First-principles data

ordered Cs0.5K1.5ZnSn (Pm, No. 6), 119Sn Mössbauer resonance by r2SCAN => mean isomer shift δ with respect to CaSnO3 or SnO2 1.99 mm/s
AgIn5S8 (silver indium sulfide) (P-42m, No. 111) by r2SCAN+rVV10 shifted to the HSE06 gap => long-wavelength index of refraction 2.41, optical permittivity ε_opt 5.80, refractive index at 589 nm 2.64, Δn(λ → ∞) 0.038, birefringence at 589 nm 0.171, photon energy at which the direct absorption coefficient reaches 1 μm⁻¹ 1.89 eV